Computed values

Calculations on tetragonal ordered Cs0.25K0.25Na0.5 (P4/mmm) with WC (remark: doubtful: it includes the strain energy of another functional's geometry) yield a formation energy referenced to the P4/mmm phases of CsK3 and CsNa3 of -1.745 meV atom⁻¹.
Calculations on CsK2Na (P4/mmm) with WC (remark: doubtful: it includes the strain energy of another functional's geometry) yield a formation energy referenced to the P4/mmm phases of CsK3 and CsNa3 of 4.267 meV atom⁻¹.